Within DFT-r2SCAN, ordered YGe0.25Si0.75 (space group Pmm2, No. 25) is found to have a formation energy from the elements of -0.9 eV/atom.

Within r²SCAN+U, Y2MnFeO6 (space group P21/c, No. 14) is found to have a conduction-band density-of-states effective mass of 2.1 mₑ, an effective density of states in the conduction band at 300 K of 7.7e+19 cm⁻³, an energy separation to the next conduction band of the same spin of 0.63 eV, a hole effective mass of 1.0 mₑ, an effective hole mass for density of states calculations of 2.0 mₑ and an effective density of states in the valence band at 300 K of 7.2e+19 cm⁻³.